| formula | system | theory | remark | ¹⁷O quadrupolar coupling constant C_Q [MHz] |
|---|---|---|---|---|
| low-density amorphous InGaZnO<sub>4</sub> (4.75 g/cm³) | O atom (bonded to 2 In and 1 Ga; 3.32 Å from the defect) at interstitial H (charge -1; as H on metal; nearest metals Zn at 1.7 Å, In at 1.9 Å, In at 3.4 Å, Zn at 3.5 Å and Ga at 3.5 Å) | LAK on r²SCAN geometries | such values missed their lab check; a learned potential made the glass; usually not the lowest form at this charge; includes a lasting rearrangement of the glass | -4.95 |